Calculated properties

Within PET-OMAD-S+D3(BJ) (machine-learned potential), Sn2BiSbSe4S (Cm) (remark: doubtful: the cell and its end members may not have kept one structure) is found to have a mixing enthalpy with respect to Cm Sn₂BiSbSe₅ and Cm Sn₂BiSbS₅ of 11.03 meV atom⁻¹.
CrPS3Te (C2/m) was studied in r2SCAN+rVV10, where its net magnetization equals 0.50 Bohr magnetons per atom.
Within r2SCAN meta-GGA, Cu₂V₆TiTa₃ (R3m, #160) is found to have a calculated band gap Eg of 0.00 eV.
Within r2SCAN+rVV10, In₂Pd₄Mg₃ (P3̄m1, #164) is found to have a density of states within about 0.4 eV of the Fermi energy of 0.353 states/eV per atom.
The (001) surface of Fr2SnI4 (I4/mmm) (9.6 Å film) was studied in HISS+SOC, where its conduction band minimum below the vacuum level equals 3.28 eV.
A (112̄0) slab of Al₅NiCo₂Ru₂ (R3̄m, #166) (thickness t = 6.1 Å) was studied in HSE12s, where its electron work function equals 4.73 eV.
Zinc at the tin position (site 1 of 2) in Sn₃Ag₁₂Au (Amm2, #38) (site fraction 1/6) was studied in WC, where its density of states within about 0.4 eV of the Fermi energy equals 0.296 states/eV per atom.
A neutral magnesium-site vacancy in HfMg₂O₄ (Fd3̄m, #227) (28-atom simulation cell) was studied in DFT-LDA, where its calculated largest spacing between adjacent energy levels near the Fermi level equals 4.008 eV and its calculated gap between the highest occupied and lowest unoccupied levels equals 0.000 eV.
Within r2SCAN meta-GGA, V₂MoZr₃Si₃ (Amm2, #38) is found to have a calculated band gap Eg of 0.00 eV.
The (110) surface of SrAgBi (F-43m) (10.0 Å film) was studied in r2SCAN meta-GGA, where its E_surf equals 0.56 J/m2.
A neutral tellurium-site vacancy (site 2 of 3) in Sn₄MgTe₅ (C2/m, #12) (30-atom supercell, referenced to the pure elements) was studied in r2SCAN meta-GGA, where its ΔEf equals 2.08 eV.
A neutral fluorine-site vacancy in TiNa₂F₆ (P3̄1m, #162) (27-atom supercell, referenced to the pure elements) was studied in SOGGA (remark: doubtful: it includes the strain energy of another functional's geometry), where its ΔEf equals 5.33 eV.
Within BEEF-vdW, La4SOSe4 (Amm2) (remark: doubtful: it includes the strain energy of another functional's geometry) is found to have an E_f of -2.31 eV atom⁻¹.
Co2Al3 (R-3m) was studied in r2SCAN meta-GGA, where its net magnetization equals 0.38 Bohr magnetons per atom.
Tin at the germanium position (site 2 of 3) in SiGe (C2, #5) (site fraction 1/15) was studied in MACE-MPA-0 (machine-learned potential), where its ΔE_sub equals 0.40 eV.
Cadmium at the niobium position in A15 IrNb₃ (site fraction 1/24) was studied in r2SCAN meta-GGA, where its density of states within about 0.4 eV of the Fermi energy equals 0.652 states/eV per atom.
Within HSEsol, a (010)-cut slab of Ni₃Pt₃Co (thickness t ≈ 7 Å (ordered-cell indices), Ru substitution at the outermost Pt sites) is found to have a density of states within about 0.2 eV of the Fermi energy of 0.324 states/eV per atom, a degree of spin polarisation around EF of -16.25 % and a maximum atom-resolved spin moment of 2.377 μB.
Within r2SCAN meta-GGA, SnCd₃K₂P₄ (P1, #1) is found to have a cell length a of 4.313 Å, a lattice constant b of 7.497 Å and a cell parameter along the c axis of 9.143 Å.
Within r2SCAN meta-GGA, BiCsSTe (R3m, #160) is found to have a Voigt–Reuss–Hill shear modulus of 16.94 GPa, a Young's modulus E in the Hill approximation of 43.18 GPa, an elastic stiffness constant C11 of 55.18 GPa, an elastic stiffness constant C12 of 17.93 GPa, an elastic stiffness constant C13 of 21.16 GPa and an elastic stiffness constant C33 of 56.71 GPa.
A (100) slab of Zn₇Ag₅La (C2, #5) (thickness t = 4.6 Å) was studied in DFT (PBEsol), where its electron work function equals 4.22 eV.
Within r2SCAN meta-GGA, a neutral boron-site vacancy (site 3 of 3) in MoNbTa₂B₄ (Amm2, #38) (24-atom simulation cell) is found to have a density of states within about 0.4 eV of the Fermi energy of 0.258 states/eV per atom.
RhLiRb₂H₆ (P3̄m1, #164) was studied in DFT-LDA, where its electron effective mass equals 0.96 m0.
A (001) slab of Sn₆Ru₄Ca (I4̄2m, #121) (thickness t = 9.8 Å) was studied in r2SCAN+SOC, where its electron work function equals 4.69 eV.
Within r2SCAN+rVV10, NiCuSbS₃ (P2₁2₁2₁, #19) is found to have an E_f of -0.46 eV atom⁻¹.